- Li2SiOS2 [Cmc21, orthorhombic]: r2SCAN a-axis hole effective mass 0.80 m₀, c-axis hole effective mass 1.6 m₀, hole eff. mass (b direction) 4.1 m₀
- NaCaYCdF8 [I-4m2]: r2SCAN ab-plane hole mass 2.6 m₀, c-axis hole effective mass 15 m₀